At the PET-MAD-S 1.6 (machine-learned potential) level, tetragonal KTaN2 in I-42d, no. 122 shows an elastic constant C44 of 17.57 GPa, a Poisson's ratio (Hill average) of 0.320, a longitudinal speed of sound in a polycrystal of 3.841 km/s, a transverse speed of sound in a polycrystal of 1.975 km/s and an elastic Debye temperature of 249.1 K. According to DFT (PBEsol), CuAlGe in F-43m has an elastic constant C44 of 47.45 GPa, a Poisson's ratio (Hill average) of 0.337, a longitudinal speed of sound in a polycrystal of 5.081 km/s, a transverse speed of sound in a polycrystal of 2.518 km/s and an elastic Debye temperature of 335.6 K. At the rVV10 level, rhombohedral Sb2STe2 in R-3m, no. 166 shows an elastic constant C44 of 19.96 GPa and a Poisson's ratio (Hill average) of 0.259. At the DFT (PBEsol) level, tetragonal zircon BiVO4 in I41/amd shows an elastic constant C44 of 35.54 GPa, a Poisson's ratio (Hill average) of 0.362, a longitudinal speed of sound in a polycrystal of 5.203 km/s, a transverse speed of sound in a polycrystal of 2.423 km/s and an elastic Debye temperature of 335.1 K. At the PET-MAD-S 1.6 (machine-learned potential) level, CoPbO6At in P312 shows an elastic constant C44 of 44.35 GPa, a Poisson's ratio (Hill average) of 0.290, a longitudinal speed of sound in a polycrystal of 4.309 km/s, a transverse speed of sound in a polycrystal of 2.343 km/s and an elastic Debye temperature of 324.7 K. At the PET-MAD-S 1.6 (machine-learned potential) level, rhombohedral Ca6MoWO12 in R-3, no. 148 shows an elastic constant C44 of 42.54 GPa, a highest zone-centre vibration of the computed cell of 805.0 cm⁻¹, an energy of mixing from Ca3MoO6 and Ca3WO6 in the R-3 structure of 2.143 meV/atom, a Poisson's ratio (Hill average) of 0.314, a longitudinal speed of sound in a polycrystal of 6.453 km/s and a transverse speed of sound in a polycrystal of 3.359 km/s. According to Stillinger-Weber (force field), Cd4HgS2Se3 in R3m has an elastic constant C44 of 28.70 GPa, a Poisson's ratio (Hill average) of 0.263, a longitudinal speed of sound in a polycrystal of 4.068 km/s, a transverse speed of sound in a polycrystal of 2.307 km/s and an elastic Debye temperature of 255.8 K. At the PET-OMat-S (machine-learned potential) level, hexagonal Cr4GeC2As in P-6m2, no. 187 shows an elastic constant C44 of 95.39 GPa, a Poisson's ratio (Hill average) of 0.308, a longitudinal speed of sound in a polycrystal of 6.304 km/s, a transverse speed of sound in a polycrystal of 3.317 km/s and an elastic Debye temperature of 492.0 K. According to DFT (PBEsol), In3Ga2P4Sb in R3m has an elastic constant C44 of 25.85 GPa, a Poisson's ratio (Hill average) of 0.285, a Vickers hardness (empirical estimate) of 4.810 GPa, a longitudinal speed of sound in a polycrystal of 4.668 km/s, a transverse speed of sound in a polycrystal of 2.558 km/s and an elastic Debye temperature of 290.8 K. At the EAM (force field) level, MoNi5 in P-62m shows an elastic constant C44 of 35.98 GPa, a Poisson's ratio (Hill average) of 0.355, a longitudinal speed of sound in a polycrystal of 4.819 km/s, a transverse speed of sound in a polycrystal of 2.287 km/s and an elastic Debye temperature of 338.2 K. According to MACE-MPA-0 (machine-learned potential), tetragonal TiMoCu in P4/nmm, no. 129 has an elastic constant C44 of 49.34 GPa, a Poisson's ratio (Hill average) of 0.329, a longitudinal speed of sound in a polycrystal of 5.790 km/s, a transverse speed of sound in a polycrystal of 2.925 km/s and an elastic Debye temperature of 397.5 K. According to MACE-MPA-0 (machine-learned potential), trigonal Ag2Ti2HfS6 in P-31m, no. 162 has an elastic constant C44 of 2.84 GPa and a Poisson's ratio (Hill average) of 0.409.